Within DFT-r2SCAN, BaSrF₂Cl₂ (space group Imma) (uniaxial [001] strain of +1.5%, laterally clamped) is found to have a hole conductivity effective mass (directional harmonic mean) of 1.800 m0, a strain energy of 0.645 meV per atom and a stress along the uniaxial loading direction (positive for tension) of 0.951 GPa. Within DFT-PBE, Zr₂O₃S (space group Pmm2) ((001) plane strained biaxially by +1%) (remark: doubtful) is found to have a hole conductivity effective mass (directional harmonic mean) of 1.314 m0. strontium aluminum tantalate (space group P4/mmm) ((001) plane strained biaxially by +0.5%) was studied in DFT-PBE (remark: doubtful), where its hole conductivity effective mass (directional harmonic mean) equals 1.412 m0. Within DFT-PBEsol, Li₂PdH₄ (space group I4/mmm) is found to have a hole conductivity effective mass (directional harmonic mean) of 1.100 m0, a shear modulus (VRH average) of 13.72 GPa, a VRH-averaged elastic modulus E of 36.14 GPa, an elastic stiffness constant C11 of 92.29 GPa and an elastic stiffness constant C12 of 5.87 GPa. W₃MoSSe₇ (space group P3m1) ((0001) plane strained biaxially by +2%) was studied in r2SCAN+rVV10, where its hole conductivity effective mass (directional harmonic mean) equals 0.820 m0. Within DFT-PBE, Ca₂BiTaO₆ (space group P2₁/c) is found to have a hole conductivity effective mass (directional harmonic mean) of 0.875 m0. Within DFT-PBE, cubic spinel cadmium indate (remark: doubtful) is found to have a hole conductivity effective mass (directional harmonic mean) of 1.722 m0. Within DFT-PBEsol, ordered W₀.₇₅Mo₀.₂₅Se₂ (space group P6̄m2) is found to have a hole conductivity effective mass (directional harmonic mean) of 0.946 m0.